Computed values

Q: What does MACE-MPA-0 (machine-learned potential) give for SnS2 in #227?
A: The volume is 24 Å³ per atom.

Task: estimate the DFT (PBEsol) result for Y3Fe2B2N3 in #139.
Answer: volume 12 Å³ per atom